r2SCAN with HSE06 band edges predicts that a P vacancy in triclinic P<sub>4</sub>Ru (site 2i at 0.27 0.43 0.45) (remark: further charges may be stable) has an emission width at 300 K (hole capture at charge -1) of 0.19 eV.